According to rSCAN, Sb substituting for Fe in FeSi (Pm-3m) (1 in 16) has a density of electronic states g(E) within roughly 0.4 eV on either side of the Fermi level of 0.437 states/eV per atom, a DOS spin polarization near E_F of 48.95 %, a total spin moment m_s of the cell of 2.952 μB and a highest spin moment of any atom of 0.736 μB.
At the DFT-r2SCAN level, Pd substituting for Cu in SrCuGe (P213) (1 in 8) (remark: doubtful: the average over energy may be far from the value at the Fermi level itself, and can even change the other way) shows a density of electronic states g(E) within roughly 0.4 eV on either side of the Fermi level of 0.460 states/eV per atom.
According to DFT (LDA), Mo substituting for W in TaW2 (I4/mmm) (1 in 18) has a density of electronic states g(E) within roughly 0.4 eV on either side of the Fermi level of 0.421 states/eV per atom.
According to r2SCAN+rVV10, Sc3As2S (#15) has a density of electronic states g(E) within roughly 0.4 eV on either side of the Fermi level of 0.316 states/eV per atom.
According to DFT (LDA), Zr2Cu2GeSiSb2 (#115) has a density of electronic states g(E) within roughly 0.4 eV on either side of the Fermi level of 0.258 states/eV per atom.
According to HLE17, a two-dimensional structure of GeSbTe3 (remark: doubtful: the run may have ended in a false, metastable or unconverged electronic or spin state) has a density of electronic states g(E) within roughly 0.4 eV on either side of the Fermi level of 0.639 states/eV per atom.
At the DFT-r2SCAN level, K substituting for La (15-fold site) in La3Cu (Pnma) (1 in 24) shows a density of electronic states g(E) within roughly 0.4 eV on either side of the Fermi level of 1.188 states/eV per atom.
At the DFT-r2SCAN level, vanadium replacing Cr in Cr4Ga (#87) (5% V doping) (remark: doubtful: the average over energy may be far from the value at the Fermi level itself, and can even change the other way) shows a density of electronic states g(E) within roughly 0.4 eV on either side of the Fermi level of 0.654 states/eV per atom.
At the r2SCAN+rVV10 level, As replacing Te (next to 3 Hf) in a sheet of Hf3SnSe6Te2 (substitution level 1/6) shows a density of electronic states g(E) within roughly 0.4 eV on either side of the Fermi level of 0.177 states/eV per atom.
According to DFT-PBEsol, a neutral Fe vacancy (site 3 of 6) in Fe6CoPtNi4 (Cm) (36-atom cell) has a density of electronic states g(E) within roughly 0.4 eV on either side of the Fermi level of 1.009 states/eV per atom, a DOS spin polarization near E_F of -30.18 %, a total spin moment m_s of the cell of 57.19 μB and a highest spin moment of any atom of 2.787 μB.
According to DFT-HSE06, neutral Ge on the Ni site (next to 2 Ge, 4 Ni and 4 Si) in Ni3GeSi2 (#11) (24-site supercell) has a density of electronic states g(E) within roughly 0.4 eV on either side of the Fermi level of 0.261 states/eV per atom.
According to DFT-PBEsol, MgHfRh4Zn2 (#123) has a density of electronic states g(E) within roughly 0.4 eV on either side of the Fermi level of 0.411 states/eV per atom.
At the r2SCAN+D4 level, In6GaBi (#123) shows a density of electronic states g(E) within roughly 0.4 eV on either side of the Fermi level of 0.442 states/eV per atom.
According to DFT (LDA), Ge3Si8C (Cm) has a density of electronic states g(E) within roughly 0.4 eV on either side of the Fermi level of 0.084 states/eV per atom.
According to DFT-r2SCAN, Nb4Pd3Pt9 (#8) has a density of electronic states g(E) within roughly 0.4 eV on either side of the Fermi level of 0.541 states/eV per atom and an energy of mixing ΔE_mix (reference states: NbPt3 and NbPd3, both in space group Pmmn) of -17.80 meV per atom.
At the DFT (LDA) level, YSi3 (#139) shows a density of electronic states g(E) within roughly 0.4 eV on either side of the Fermi level of 0.366 states/eV per atom.
At the DFT-PBEsol level, ScCu3Ag2 (#160) shows a density of electronic states g(E) within roughly 0.4 eV on either side of the Fermi level of 0.541 states/eV per atom.
According to HSE12s, a neutral Al-on-Sn antisite in La9AlSn2 (P4/mmm) (24-atom cell) has a density of electronic states g(E) within roughly 0.4 eV on either side of the Fermi level of 0.995 states/eV per atom.
At the r2SCAN-L level, V substituting for Nb in Ti3NbN4 (Pm-3m) (1 in 4) shows a density of electronic states g(E) within roughly 0.4 eV on either side of the Fermi level of 0.491 states/eV per atom.
At the r2SCAN+SOC level, ZrTa7C4 (#156) shows a density of electronic states g(E) within roughly 0.4 eV on either side of the Fermi level of 0.357 states/eV per atom and an energy of mixing ΔE_mix (reference states: Ta2C and Zr2C, both in space group P-3m1) of 20.43 meV per atom.
At the HSEsol level, a neutral Al vacancy (next to 6 Al, 3 Cu and 3 Nb) in NbMoCu2Al8 (P312) (36-atom cell) shows a density of electronic states g(E) within roughly 0.4 eV on either side of the Fermi level of 0.363 states/eV per atom.
At the r2SCAN+rVV10 level, NbNiAl2 (#123) shows a density of electronic states g(E) within roughly 0.4 eV on either side of the Fermi level of 0.388 states/eV per atom.
According to DFT (LDA), a neutral Mo vacancy (site 2 of 2) in TiMo3Te8 (#187) (36-site supercell) has a density of electronic states g(E) within roughly 0.4 eV on either side of the Fermi level of 0.577 states/eV per atom.
At the r2SCAN+SOC level, Ta replacing Nb (5-fold site) in γ-Nb4N3 (substitution level 1/20) shows a density of electronic states g(E) within roughly 0.4 eV on either side of the Fermi level of 0.374 states/eV per atom.